First-principles data

Q: What does r²SCAN+rVV10 give for the (201) surface of As2Se2S in C2/m?
A: The surface energy is 0.20 J/m².

Task: estimate the DFT-r2SCAN result for the (31-2) surface of FeSi in C2/m.
Answer: surface energy 1.91 J/m²

Q: What does r²SCAN+rVV10 give for Na3Cd4VS8 (111) in P-4?
A: The surface energy is 0.45 J/m².

Q: What does DFT-r2SCAN give for BeCN2 (112) in I-4m2?
A: The surface energy is 0.64 J/m².

Task: estimate the DFT-r2SCAN result for the (100) surface of La2TiVO6 in C2/m (remark: may be polar).
Answer: surface energy 1.50 J/m²

Task: estimate the DFT-r2SCAN result for CaLa2Te4 (112) in I-42d.
Answer: surface energy 0.45 J/m²

Task: estimate the DFT-r2SCAN result for Ti2Mn2GaC3 (10-12) in P63/mmc.
Answer: surface energy 1.99 J/m²

Q: What does r²SCAN+rVV10 give for Be4P2S (101) in P42/nmc?
A: The surface energy is 0.98 J/m².